{"formula": "γ′-vanadium(V) oxide", "sg": "Pnma, No. 62", "xc": "r2SCAN+rVV10", "energy of formation [eV/atom]": -2.48, "observed": "V2O5 (Pmmn): formation enthalpy = -1558 kJ/mol (298 K)"}
{"formula": "ScHfW3C5", "sg": "Pmm2, No. 25", "xc": "r2SCAN", "energy of formation [eV/atom]": -0.47}
{"formula": "Li3CuGa2Al2Ge8N16", "sg": "P1, No. 1", "xc": "r2SCAN", "density [g/cm³]": 5.15, "energy above competing phases [meV/atom]": 13, "cohesive energy [eV/atom]": 4.59}
{"formula": "Ca2Si5N8", "sg": "Cc, No. 9", "xc": "HSE06", "net moment [μB/atom]": 0.00}
{"formula": "Ta28O33", "sg": "Amm2, No. 38", "xc": "r2SCAN", "volume [Å³/atom]": 12.3}
{"formula": "Ti2Si3S", "sg": "Cmcm, No. 63", "xc": "r2SCAN", "shear modulus [GPa]": 105, "Young's modulus [GPa]": 251}
{"formula": "BaCa2Zn3Te2O12", "sg": "I41/acd, No. 142", "case": "(001) surface", "xc": "r2SCAN", "remark": "may be polar", "surface energy [J/m2]": 1.20}
{"formula": "ordered Ga0.8Al0.2N", "sg": "P-4m2, No. 115", "xc": "r2SCAN+rVV10", "net moment [μB/atom]": 0.00}
{"formula": "ZrRh2SnSb2", "sg": "P-42m, No. 111", "xc": "r2SCAN+rVV10", "density [g/cm³]": 8.99, "energy above competing phases [meV/atom]": 126, "cohesive energy [eV/atom]": 5.13, "states at Fermi level [per eV per atom]": 0.39}
{"formula": "Cu3Ge2Nb2O12", "sg": "C2/m, No. 12", "case": "(12-1) surface", "xc": "r2SCAN+U", "remark": "may be polar", "surface energy [J/m2]": 1.30}
{"formula": "CuIrTe4", "sg": "P21/c", "case": "(010) surface", "xc": "r2SCAN+rVV10", "surface energy [J/m2]": 0.66}
{"formula": "MnGeO4", "sg": "Pnma", "xc": "HSE06", "calculated least direct gap [eV]": 3.38, "calculated band gap with spin-orbit coupling [eV]": 3.34}
{"formula": "Ba2ScZr2N3", "sg": "P4/nmm, No. 129", "xc": "r2SCAN", "density [g/cm³]": 4.18, "energy above competing phases [meV/atom]": 209, "cohesive energy [eV/atom]": 5.56, "states at Fermi level [per eV per atom]": 0.49}
{"formula": "Ca10Bi4O3", "sg": "I4/mmm, No. 139", "xc": "r2SCAN+rVV10", "energy of formation [eV/atom]": -1.75}
{"formula": "lanthanum tantalate (LaTaO4)", "sg": "P2/c, No. 13", "xc": "an optimally tuned hybrid (PBE-based)", "tuned share of exact exchange at short range [%]": 24.5, "spread of the Wannier function that it's tuned on [Å²]": 1.14}
{"formula": "Ba4WO7", "sg": "P21, No. 4", "case": "(100) surface", "xc": "r2SCAN", "surface energy [J/m2]": 0.64}
{"formula": "Ti4V2C5", "sg": "C2/m, No. 12", "xc": "r2SCAN", "volume [Å³/atom]": 10.6}
{"formula": "SnMo6Se8 Chevrel phase", "xc": "r2SCAN", "shear modulus [GPa]": 23, "Young's modulus [GPa]": 62}
{"formula": "Lu16Ti15TeO56", "sg": "R-3m, No. 166", "xc": "r2SCAN", "energy of formation [eV/atom]": -3.50}
{"formula": "Na8Mg2In4SnGeTeSe4S11", "sg": "P1", "xc": "r2SCANh", "calculated least direct gap [eV]": 0.87, "calculated band gap with spin-orbit coupling [eV]": 0.82, "density [g/cm³]": 4.04, "energy above competing phases [meV/atom]": 64}
{"formula": "Ti4Ge3", "sg": "I-43d, No. 220", "xc": "PBEsol", "shear modulus [GPa]": 80, "Young's modulus [GPa]": 202}
{"formula": "titanium pyrophosphate (TiP2O7)", "sg": "R3, No. 146", "xc": "r2SCAN+U+rVV10", "density [g/cm³]": 2.89, "observed": "TiP2O7 (cubic, Pa-3): density = 3.106 g/cm³ (x-ray data)"}
{"formula": "Ca2BiTaO6", "sg": "R3, No. 146", "xc": "HSE06", "calculated least direct gap [eV]": 5.01, "calculated band gap with spin-orbit coupling [eV]": 4.12}
{"formula": "MnFe3Si4", "sg": "R3, No. 146", "case": "(02-21) surface", "xc": "r2SCAN", "surface energy [J/m2]": 2.05}
{"formula": "Y2W2O7", "sg": "I41/a, No. 88", "xc": "r2SCAN+U", "net moment [μB/atom]": 0.36}
{"formula": "BaCaSiO4", "sg": "P3", "xc": "an estimate of Ce³⁺'s light (r2SCAN+U ΔSCF and a learned potential's force constants)", "remark": "in a strongly distorted host", "estimated Stokes shift of Ce³⁺ [eV]": 0.30, "estimated width of each of Ce³⁺'s two emission bands at 300 K [meV]": 222}
{"formula": "Ca4(CN2)N2", "sg": "Pnma, No. 62", "xc": "HSE06", "calculated least direct gap [eV]": 2.69}
{"formula": "Ho2MgZrO6", "sg": "P21/c, No. 14", "xc": "HSE06", "remark": "4f levels left out", "calculated least direct gap [eV]": 6.51}
{"formula": "Ti9C6Sb2Cl4", "sg": "C2/m", "xc": "r2SCAN", "volume [Å³/atom]": 14.5}
{"formula": "K4Li3Tl2Ga3F18", "sg": "Immm, No. 71", "xc": "r2SCAN", "electronic permittivity by r2SCAN": 2.40}
{"formula": "alpha-NbO2", "sg": "I41/a", "case": "(130) surface", "xc": "r2SCAN", "surface energy [J/m2]": 1.25}
{"formula": "bismuth arsenate (BiAsO4)", "sg": "P21/c, No. 14", "xc": "HSE06", "calculated band gap [eV]": 4.81}